Relaxed structures from a DFT study of a Si dangling bond (backed by three Si) near the interface of Al2O3 on Si(001)

They can include metastable forms and reference structures, such as a clean host or a free molecule. Learned potentials proposed many of the starting structures, and made any amorphous part.

A reaction's end (Al54H4O93Si104, charge -1, net moment 1 μB), relaxed in HSE06:
255
Lattice="10.8885 0 0 0 10.8885 0 0.0498 0.3116 31.9149" pbc="T T T"
O 1.429 4.235 0.098
O 4.029 7.101 0.14
Si 5.103 5.93 0.548
Si 6.005 10.43 0.524
Si 8.372 2.587 0.569
Si 0.222 5.294 0.559
Si 10.702 0.466 0.701
Si 2.549 3.192 0.743
Si 3.03 8.255 0.743
Si 7.739 8.777 0.69
Si 1.378 6.963 1.839
Si 6.874 1.343 1.865
Si 9.556 4.173 1.912
Si 6.798 6.982 1.872
Si 9.504 9.72 1.916
Si 1.426 1.561 2.008
Si 4.113 4.349 2.004
Si 4.305 9.685 2.023
Si 5.529 2.852 3.177
Si 8.205 5.606 3.197
Si 0.045 8.332 3.204
Si 2.85 0.169 3.269
Si 2.719 5.672 3.338
Si 8.219 0.157 3.38
Si 0.007 2.874 3.363
Si 5.544 8.284 3.402
Si 4.172 1.554 4.628
Si 6.866 4.229 4.579
Si 9.569 6.975 4.59
Si 1.432 9.686 4.587
Si 9.575 1.517 4.727
Si 1.397 4.265 4.675
Si 4.115 6.972 4.708
Si 6.893 9.658 4.733
Si 0.092 0.142 5.997
Si 5.51 0.18 6.014
Si 2.793 2.898 5.99
Si 8.208 2.912 6.014
Si 0.04 5.638 5.998
Si 5.509 5.579 5.978
Si 8.264 8.303 6.037
Si 2.766 8.356 6.013
Si 1.443 1.522 7.355
Si 6.871 1.538 7.385
Si 4.155 4.245 7.356
Si 9.585 4.267 7.366
Si 6.872 6.941 7.36
Si 1.419 6.986 7.372
Si 4.137 9.706 7.369
Si 9.629 9.681 7.372
Si 2.79 0.172 8.725
Si 8.266 0.167 8.708
Si 0.069 2.887 8.697
Si 5.505 2.903 8.72
Si 2.805 5.618 8.699
Si 8.24 5.615 8.73
Si 0.083 8.344 8.738
Si 5.515 8.329 8.698
Si 1.44 4.25 10.047
Si 4.159 1.529 10.067
Si 9.612 1.531 10.095
Si 6.886 4.249 10.079
Si 4.168 6.971 10.079
Si 9.598 6.995 10.08
Si 1.427 9.713 10.101
Si 6.902 9.683 10.055
Si 5.572 0.198 11.383
Si 2.78 2.87 11.391
Si 8.226 2.881 11.435
Si 0.085 5.622 11.385
Si 5.576 5.641 11.432
Si 2.801 8.342 11.409
Si 8.249 8.344 11.443
Si 0.07 0.174 11.48
Si 4.209 4.201 12.68
Si 9.59 4.285 12.734
Si 4.215 9.722 12.691
Si 6.907 1.504 12.842
Si 1.445 1.551 12.825
Si 1.419 6.987 12.756
Si 6.943 6.985 12.852
Si 9.56 9.712 12.851
Si 2.882 5.594 13.943
Si 2.888 0.147 14.075
Si 5.532 2.903 14.132
Si 10.88 2.924 14.101
Si 0.034 8.315 14.147
Si 5.567 8.439 14.089
Si 8.322 5.595 14.21
Si 8.225 0.177 14.297
Si 1.465 4.323 15.28
Si 4.205 6.985 15.261
Si 1.469 9.704 15.378
Si 4.207 1.513 15.527
Si 6.911 4.203 15.528
Si 9.615 1.593 15.635
Si 9.626 6.987 15.656
Si 6.808 9.702 15.691
H 1.404 1.543 15.86
Si 2.422 2.609 16.518
Si 5.753 5.906 16.628
Si 2.712 8.155 16.592
Si 0.512 0.465 16.722
Si 0.536 5.87 16.736
Si 8.021 2.716 17.043
Si 8 8.123 17.004
Si 5.65 0.445 17.063
O 1.601 7.056 17.144
O 6.883 6.934 17.282
O 7.007 1.388 17.508
H 4.979 5.344 17.753
O 3.6 8.724 17.803
O 2.166 2.566 18.118
O 0.437 5.092 18.175
O 8.542 8.773 18.375
O 8.323 3.338 18.481
O 5.218 0.385 18.693
Al 1.511 0.787 19.065
Al 1.027 3.646 19.198
O 1.421 9.968 19.297
Al 7.027 0.886 19.396
Al 3.684 8.259 19.456
O 8.786 0.596 19.596
O 0.348 2.054 19.627
O 2.44 4.686 19.656
O 5.386 7.588 19.653
O 5.35 4.7 19.83
Al 1.121 6.043 19.756
O 7.886 5.584 19.866
Al 8.639 9.62 19.924
O 2.218 7.456 20.026
Al 7.655 3.752 20.137
Al 6.225 6.128 20.072
O 10.657 7.196 20.11
Al 4.387 0.238 20.338
O 6.576 2.299 20.292
O 6.913 10.159 20.299
O 2.829 1.064 20.351
Al 0.815 8.749 20.377
O 0.184 4.673 20.526
Al 9.852 1.591 20.593
Al 3.859 4.418 20.594
O 4.255 9.434 20.649
Al 9.096 6.594 20.704
O 10.13 9.6 20.838
Al 5.982 8.75 20.934
O 8.052 8.075 21.071
O 9.065 3.1 21.165
O 4.076 2.99 21.605
O 6.112 6.548 21.82
O 5.208 0.719 21.854
Al 2.708 1.876 21.939
O 10.605 0.918 22.023
Al 5.818 2.482 22.034
O 3.405 5.466 22.044
O 6.914 4.025 22.053
Al 10.425 4.395 22.125
O 1.346 9.181 22.129
O 9.066 5.66 22.238
O 1.47 3.12 22.343
Al 10.622 10.025 22.518
O 6.175 9.122 22.704
Al 4.655 6.441 22.77
O 7.332 1.646 22.892
Al 8.189 8.417 22.865
Al 6.633 10.913 22.866
Al 8.3 3.093 22.961
Al 2.154 4.617 22.98
O 0.703 5.583 23.035
Al 7.21 5.55 23.095
O 9.973 8.285 23.195
O 8.309 10.188 23.245
O 2.138 0.892 23.28
O 3.968 7.94 23.254
O 10.042 3.142 23.446
Al 2.408 8.729 23.404
Al 0.396 1.786 23.498
Al 10.886 6.964 23.935
O 5.273 2.723 23.954
O 5.472 5.556 24.02
O 7.635 7.136 23.953
O 10.708 10.818 24.233
O 7.939 4.328 24.309
Al 4.961 9.164 24.254
O 2.96 4.119 24.447
O 5.7 10.815 24.459
O 1.453 7.804 24.575
Al 4.73 4.183 24.704
O 3.176 9.745 24.688
Al 9.096 10.461 24.824
Al 2.132 0.426 25.043
Al 5.067 1.411 25.067
O 1.035 2.03 25.278
O 10.26 6.121 25.352
Al 8.863 5.044 25.585
Al 7.381 7.668 25.636
O 5.694 8.292 25.639
O 3.434 1.544 25.657
O 8.539 9.027 25.698
Al 2.322 3.11 25.845
O 8.514 0.577 26.181
Al 1.981 8.421 26.193
O 7.728 6.095 26.439
O 1.431 10.207 26.425
O 4.495 4.324 26.483
O 5.856 1.988 26.56
O 1.848 4.865 26.623
O 9.857 4.207 26.812
O 3.457 7.425 26.755
Al 0.267 5.729 26.918
Al 3.412 5.69 27.064
Al 7.336 1.353 27.187
O 0.782 7.505 27.179
Al 5.187 8.108 27.418
Al 8.216 9.746 27.351
O 2.764 2.85 27.708
Al 4.734 2.854 27.689
O 7.234 8.278 27.669
Al 0.412 10.851 27.744
O 9.929 9.72 27.937
Al 9.66 2.968 28.002
O 7.95 2.632 28.18
Al 7.613 6.581 28.164
O 7.048 10.873 28.23
O 10.612 1.513 28.331
O 5.646 6.528 28.252
O 4.692 9.413 28.396
Al 10.629 8.134 28.477
O 9.421 6.895 28.551
O 0.494 5.229 28.682
O 4.438 1.345 28.8
Al 1.898 4.194 28.775
O 3.324 5.258 28.835
O 1.798 10.945 28.936
Al 2.708 1.541 28.955
O 5.609 3.77 28.965
Al 5.457 10.738 29.148
O 7.959 5.217 29.285
Al 5.002 5.393 29.423
Al 7.293 3.629 29.544
Al 9.809 5.41 29.632
O 9.893 3.507 29.682
O 1.644 2.718 29.849
O 0.552 8.618 29.862
Al 10.863 2.088 30.183
Al 1.399 9.955 30.389
O 5.716 10.903 30.864
O 5.513 5.579 31.039
O 0.415 0.46 31.05
O 7.547 3.175 31.171
O 10.296 5.998 31.183
H 8.214 8.712 31.223
O 2.602 9.6 31.519
H 3.377 2.866 31.56
O 9.797 2.005 31.897
